Simulation summary

The O primary knock-on atom (PKA) in O2Si (α-quartz structure, bonded to 2 Si, 180-atom cell at 0 K, kicked about 3° off the line of one of its bonds, away from that neighbour, 43° from pointing at a bonded neighbour, 109° from the c axis, on a line that passes 1.1 Å from the Si atom 1.2 Å ahead, one trajectory after a recoil of 18.8 eV) was studied in RPBE on r²SCAN geometries (remark: not checked against measurements), where its energy stored in the relaxed damage equals 8.14 eV.
Within r²SCAN molecular dynamics, a recoiling Ge atom in SiGe (F-43m) (bonded to 4 Si, 144-atom cell at 0 K, kicked along [-0.08 -1 -0.75], 33° from pointing at a bonded neighbour, on a line that passes 0.6 Å from the Ge atom 3.9 Å ahead) (remark: not checked against measurements; the atoms were still rearranging at a trajectory's end; the damage lies in a narrow window, as a stronger kick left none; from the kinematics of one head-on collision with a free atom) is found to have a minimum H ion energy to give the threshold recoil (for any lasting damage) of 304 eV, a minimum He ion energy to give the threshold recoil (for any lasting damage) of 82.8 eV, a minimum B ion energy to give the threshold recoil (for any lasting damage) of 36.4 eV, a minimum F ion energy to give the threshold recoil (for any lasting damage) of 24.9 eV, a minimum Ar ion energy to give the threshold recoil (for any lasting damage) of 17.9 eV and a minimum As ion energy to give the threshold recoil (for any lasting damage) of 16.4 eV.
An O atom (neighbours Zn at 1.98 Å (which has 3 O), Zn at 2.06 Å (4 O), In at 2.16 Å (5 O), Zn at 2.21 Å (4 O); 1.69 Å from the defect) at an O vacancy (charge +1; the missing O was bonded to 1 In and 3 Zn; nearest metals Zn at 1.6 Å, In at 2.1 Å, Zn at 2.1 Å, Zn at 2.5 Å and Zn at 3.1 Å) in amorphous In-Zn oxide (In:Zn = 1:3) was studied in r2SCAN (remark: not checked against measurements; a learned potential made the glass; it may ionize in a larger cell; this form is never the stable one in HSE06), where its isotropic ¹⁷O hyperfine coupling equals -67.5 MHz, its principal ¹⁷O hyperfine value (smallest in size) equals -58.1 MHz, its principal ¹⁷O hyperfine value (middle in size) equals -58.6 MHz and its principal ¹⁷O hyperfine value (largest in size) equals -85.7 MHz.
The etch step (*Si)SiF3 + *Si-F → *Si-*Si + SiF4(g) (SiF4 leaving, with a neighbour's F; once the site has reacted with 2 F2) on F-covered Si(110) with one adatom bound to each topmost Si (1.25 nm² cell) was studied in r²SCAN+rVV10 (remark: this method missed its lab check on barriers; a higher saddle may lie on the way; the saddle covers only a later part of the step), where its activation barrier equals 1.19 eV.
Dimethylbis(methylcyclopentadienyl)hafnium adsorbed on a full inhibitor layer of acetic acid (bound by AcOH + OH* → C2H3O2* + H2O; 6.7 per nm²), less one molecule per cell, on amorphous HfO2 with 6.7 OH/nm² (1.19 nm² cell, gas at 10 Pa) was studied in transition-state theory on optB88-vdW//r²SCAN+rVV10 (remark: not checked against measurements; one patch of a glass that a learned potential made; with estimated vibrations), where its log10 of the equilibrium fractional coverage by the intact molecule, ignoring reactions (250 °C) equals -5.3.
Fe on In's site in bixbyite In2O3 (Ia-3) (charge 0, spin 5/2, on the In site with 6 O at a mean 2.19 Å, about C2 symmetry, nucleus: In with 6 O at 2.17 to 2.21 Å, 3.8 Å from the atom with the most spin, mean of 2 alike) was studied in DD-PBE0 on HSE06 geometries (remark: the isotropic part lacks core polarization), where its isotropic ¹¹⁵In hyperfine coupling a equals 3.32 MHz and its axial ¹¹⁵In hyperfine coupling b (A∥ = a + 2b) equals 0.64 MHz.
solid Ga(CH6N2)(Me)3 (CH6N2 has SMILES CNN) (molecular crystal, space group P21/c, 4 formula units per primitive cell) was studied in rev-vdW-DF2 (remark: this method missed its lab check on differences between like compounds; probably too high, as the crystal has no thermal expansion or disorder), where its sublimation entropy at 298 K and 1 bar equals 206 J/(mol K).
the F_O defect in a-In-Zn-O (In/Zn = 2/1) (charge -1, as a fluoride ion, with two electrons trapped near it, with F bonded to Zn at 2.02 Å, In at 2.30 Å) was studied in r2SCAN (remark: a learned potential made the glass; the ion has left its site, so it's more like an interstitial near a neutral vacancy; in a larger cell the conduction band may take its electrons), where its highest harmonic wavenumber of the defect's atoms, with the host held equals 323 cm-1 and its Bader charge of that F equals -0.81 e.
Within ωB97M-V//r²SCAN+rVV10, the reaction Al* + THF(g) → Al(THF)* at a top Al atom (originally bonded to 5 F) on 5-fold site of α-AlF3(01-12) (1.92 nm² cell) (remark: not checked against measurements) is found to have a reaction energy of the ligand's uptake of -2.08 eV.
a Si vacancy near the SiO2/4H-SiC(0001) and (000-1) interfaces (5.8 Å into the 4H-SiC from interface 1, the Si face, (0001), of 4H-SiC against SiO2, at a site bonded to 4 C) was studied in HSE06 (remark: one site in one model; the defect moves or rebonds away from this site; this method missed its lab check), where its isotropic C-13 hyperfine coupling of the atom with the most spin (charge state 0) equals 56.9 MHz.
the decomposition of surface-bound CHNC(CH3)NC to surface-bound CNC(CH3)NC and hydrogen adatom on Ni(111) was studied in rev-vdW-DF2, where its C-H distance in the transition state (breaking bond) equals 1.44 Å, its magnitude of the transition state's imaginary frequency (rigid slab) equals 408 cm-1, its net Bader charge on the adsorbate in the transition state equals -0.70 e and its zero-point correction to the forward barrier equals -0.14 eV.
the Mo adatom on Mo/Si-terminated A15 Mo3Si(211) (ideal cut, lowest-energy termination) was studied in r²SCAN + transition-state theory with r²SCAN vibrations (remark: this method missed its lab check on pure metals' adatoms; this ideal face wouldn't be stable in equilibrium), where its log10 of the defect's own diffusion coefficient in cm²/s at 300 °C (across [01-1]) equals -14.7, its log10 of the surface mass-transport diffusivity δD in cm³/s at 100 °C (across [01-1], stoichiometric crystal) equals -41.3, its log10 of the surface mass-transport diffusivity δD in cm³/s at 300 °C (across [01-1], stoichiometric crystal) equals -30.4 and its log10 of the surface mass-transport diffusivity δD in cm³/s at 400 °C (across [01-1], stoichiometric crystal) equals -27.3.